First-principles data

According to hybrid DFT (HSE06), HgS₃Se₂Zn₄ [Imm2] has a Debye temperature from elastic constants of 271.2 K.